Task: estimate the LDA result for Sb4Se2S3 in C2/c (remark: doubtful: the gap is so narrow that the bands may be crossed or inverted).
Answer: calculated electronic band gap 0.07 eV

Q: What does SevenNet-0 (machine-learned potential) give for Ga3Al2P4As in R3m?
A: The incompressibility is 75 GPa.

Q: What does HSE06 give for Hf5CrCo4 in P4/mmm?
A: The calculated electronic band gap is 0.00 eV.

Task: estimate the MACE-MPA-0 (machine-learned potential) result for Zr₂NiPt in Pmc2₁, No. 26.
Answer: enthalpy of formation -0.75 eV/atom

Q: What does PBEsol give for Ag2Zn2AlGaTe6 in P1?
A: The average volume per atom is 29.2 Å³/atom.

Q: What does SCAN give for RbFeO₆I in P312, No. 149 (remark: doubtful: it includes the strain energy of another functional's geometry)?
A: The enthalpy of formation is -1.15 eV/atom.

Task: estimate the HSE06 result for SrSnF₆ in R3̄m, No. 166.
Answer: calculated lowest direct band-gap energy E_dir 7.135 eV

Q: What does PBEsol give for HgAsSb in P3m1, No. 156 (+2% biaxial strain in the (0001) plane, other dimensions held) (remark: doubtful)?
A: The energy relative to the unstrained structure is 6.451 meV per atom.

Task: estimate the r2SCAN result for Mg2Cd2ZnS5 in Cm (remark: doubtful).
Answer: directionally averaged hole effective mass (harmonic mean) 0.565 m0

Task: estimate the r2SCAN+rVV10 result for Ge2H4O2SSe in Pc.
Answer: directionally averaged hole effective mass (harmonic mean) 1.219 m0

Task: estimate the r2SCAN+rVV10 result for Ti2Pd2Co2ZnAl in P-4m2.
Answer: enthalpy of formation -0.49 eV/atom

Task: estimate the r2SCAN result for Pb₃Cu₂Zn₂P₄ in P3̄m1, No. 164.
Answer: electronic DOS in a window of about ±0.4 eV centered on the Fermi energy 0.184 states/eV per atom